Computed values

[r2SCAN meta-GGA] SnGe3S2Se2 [No. 6]: hole eff. mass (directional harmonic avg.) = 0.568 m₀